Computed values

We ran SevenNet-0 (machine-learned potential) on In5N2Sb3 [I-4m2] (remark: doubtful: it relaxed to a cell whose proportions differ from the given one's by over 8%) and found that its lowest zone-center optical phonon frequency (negative if imaginary) is 12.54 cm^-1.
When GaBPSb [P3m1] (-1.6% biaxial strain in the (10-10) plane) is calculated with PET-MAD-S 1.6 (machine-learned potential), the lowest zone-center optical phonon frequency (negative if imaginary) is 82.56 cm^-1.
We ran DFT-PBEsol on rutile TiO$_2$ (remark: doubtful) and found that its lowest zone-center optical phonon frequency (negative if imaginary) is 82.83 cm^-1.
When HfZr$_2$N$_3$ [I4/mmm] is calculated with MACE-MPA-0 (machine-learned potential), the lowest zone-center optical phonon frequency (negative if imaginary) is 106.6 cm^-1.
When L12 Ni$_3$Fe [Pm$\bar{3}$m] (5 GPa) is calculated with DFT-PBEsol, the lowest zone-center optical phonon frequency (negative if imaginary) is 217.9 cm^-1.
We ran PW91 on CoAgZn$_2$ [P4/mmm] (+1% isotropic strain within the (001) plane) and found that its lowest zone-center optical phonon frequency (negative if imaginary) is 101.0 cm^-1.
We ran SevenNet-l3i5 (machine-learned potential) on Pb$_3$HfNb$_2$O$_9$ [P4/mmm] and found that its lowest zone-center optical phonon frequency (negative if imaginary) is -70.44 cm^-1.
When HfV$_4$C$_3$ [P6$_3$/mmc] is calculated with PET-MAD-S 1.6 (machine-learned potential), the lowest zone-center optical phonon frequency (negative if imaginary) is 10.20 cm^-1.
When Mg$_5$Zn$_2$O$_7$ [C2/m] is calculated with rigid-ion Morse (force field), the lowest zone-center optical phonon frequency (negative if imaginary) is 174.3 cm^-1.
We ran DFT-PBEsol on CuAuBrI [Pmm2] and found that its lowest zone-center optical phonon frequency (negative if imaginary) is -28.06 cm^-1.
When MnMoN$_2$ [P$\bar{6}$m2] is calculated with MACE-MPA-0 (machine-learned potential) (remark: not the ground state), the lowest zone-center optical phonon frequency (negative if imaginary) is 184.5 cm^-1.
When WZ InAs (+2% isotropic strain within the (0001) plane) is calculated with r²SCAN+D3(BJ), the lowest zone-center optical phonon frequency (negative if imaginary) is 38.27 cm^-1.
When CdGeAs2 [I-42d] (on the lattice of CdSiAs2) is calculated with SevenNet-l3i5+D3(BJ) (machine-learned potential), the lowest zone-center optical phonon frequency (negative if imaginary) is 25.53 cm^-1.
When Ga3AlP4 [P3m1] (on the lattice of Ga3AlAs4) is calculated with DFT (r2SCAN), the lowest zone-center optical phonon frequency (negative if imaginary) is 74.89 cm^-1.
When wurtzite CdS [P6$_3$mc] (+3% isotropic strain within the (0001) plane) is calculated with DFT-PBEsol, the lowest zone-center optical phonon frequency (negative if imaginary) is 44.52 cm^-1.
We ran DFT-PBE on Fe$_2$CoPd [P4/mmm] and found that its lowest zone-center optical phonon frequency (negative if imaginary) is 113.5 cm^-1.
We ran PET-MAD-S 1.6 (machine-learned potential) on CuAlSSe [R3m] and found that its lowest zone-center optical phonon frequency (negative if imaginary) is 60.55 cm^-1.
We ran DFT (LDA) on In$_2$PAs [P$\bar{4}$m2] (2 GPa) and found that its lowest zone-center optical phonon frequency (negative if imaginary) is 52.74 cm^-1.
When V$_3$Cu$_3$Sn$_2$ [P$\bar{6}$m2] is calculated with MACE-MPA-0 (machine-learned potential), the lowest zone-center optical phonon frequency (negative if imaginary) is 74.92 cm^-1.
When MgZnO$_2$ [P3m1] is calculated with PET-OMat-S+D3(BJ) (machine-learned potential), the lowest zone-center optical phonon frequency (negative if imaginary) is 129.6 cm^-1.
When BaMnSbBi [I4/mmm] is calculated with PET-OMat-S (machine-learned potential), the lowest zone-center optical phonon frequency (negative if imaginary) is -58.80 cm^-1.
We ran PET-MAD-S 1.6 (machine-learned potential) on AuGaAl$_2$Sb$_4$ [Cm] and found that its lowest zone-center optical phonon frequency (negative if imaginary) is 40.39 cm^-1.
When B2 PtAl (-1.5% isotropic strain within the (001) plane) is calculated with MEAM (force field), the lowest zone-center optical phonon frequency (negative if imaginary) is 354.7 cm^-1.
Measurements on LaAlO3 (R-3c) find a refractive index of 2 (single crystal, at 611 nm). Measurements on LaAlO3 (phase not stated) find an electronic permittivity of 4. We ran DFT-PBE on LaAlO$_3$ [I4/mcm] and found that its lowest zone-center optical phonon frequency (negative if imaginary) is -47.53 cm^-1, its mean high-frequency relative permittivity is 4.716 and its orientationally averaged refractive index in the long-wavelength limit is 2.172.
We ran SevenNet-0 (machine-learned potential) on Na6BiSbO8 [P2] and found that its lowest zone-center optical phonon frequency (negative if imaginary) is 78.76 cm^-1.
We ran revPBE+D3(BJ) on AuIn [P4/mmm] (uniaxially strained by +3% along [001]) and found that its lowest zone-center optical phonon frequency (negative if imaginary) is 75.29 cm^-1.
When Ca$_3$CTe [Pm$\bar{3}$m] is calculated with TPSS, the lowest zone-center optical phonon frequency (negative if imaginary) is 70.59 cm^-1.
When AlAs₂CaLi [Pmmm, no. 47] is calculated with PET-OMat-S (machine-learned potential), the lowest zone-center optical phonon frequency (negative if imaginary) is 65.74 cm^-1.
We ran GFN1-xTB (tight binding) on In$_6$P$_5$As [C222] and found that its lowest zone-center optical phonon frequency (negative if imaginary) is 44.46 cm^-1.
When MoWS4 [P-6m2] (+2% biaxial strain in the (0001) plane, other dimensions held) is calculated with PBE+D3(BJ), the lowest zone-center optical phonon frequency (negative if imaginary) is 30.61 cm^-1.
We ran PET-OMat-S+D3(BJ) (machine-learned potential) on hexagonal La2O3 [P-3m1] (-1.5% biaxial strain in the (0001) plane) and found that its lowest zone-center optical phonon frequency (negative if imaginary) is 100.8 cm^-1.
When CdHgTe$_2$ [P$\bar{4}$m2] is calculated with PET-OMat-S (machine-learned potential), the lowest zone-center optical phonon frequency (negative if imaginary) is 26.49 cm^-1.